{"compound": "In2Sb2B3N3Te6", "space_group": "P3, no. 143", "method": "rev-vdW-DF2", "formation energy [eV per atom]": -0.6}